Calculations on the gas-phase dissociative ionization e⁻ + RuCpMe(CO)2 → RuCpMe(CO)⁺ + CO + 2 e⁻ with ωB97M-V//ωB97X-D3(BJ) (remark: not checked against measurements) yield a thermochemical reaction threshold ΔE(0 K) of 9.15 eV.